crystal  symmetry  case  theory  remark  a_iso(²³Na) [MHz]  b(²³Na) [A∥ = a + 2b] [MHz]
MgO  Fm-3m  N on O's site next to Na on Mg's site, charge -1, spin 1/2, about C4v symmetry, nucleus: Na with 5 O at 2.19 to 2.22 Å and 1 N at 2.21 Å, part of the defect, 2.21 Å from the atom with the most spin  PBEsol on HSE06 geometries  the isotropic part lacks core polarization  22.6  10.0